DFT results

threefold-coordinated Si atom with one dangling bond and three Si neighbours, near the interface between SiO2 and Si(001) (model no. 3), 0.8 Å into the Si from interface 2, total charge 0, reaction: Si• + NH3 → Si-NH2 + H
functional: HISS
remark: one path at one site in one model; the bonds that change differ from those named; the released atom ends up bonded, not free; not checked against measurements
ΔE_TS vs. DB⁰ + NH3(g): 1.54 eV